DFT results

formula  symmetry  system  functional  binding energy (positive = bound) for (Y_Hf-Zr_Hf)^0 from Y_Hf^0 + Zr_Hf^0 [eV]  binding energy (positive = bound) for (Y_Hf-Zr_Hf)^- from Y_Hf^- + Zr_Hf^0 [eV]
o-hafnium dioxide  Pca21  Zr incorporated on the Hf sublattice complexed with Y incorporated on the Hf sublattice  DFT (r2SCAN)  0.00  0.01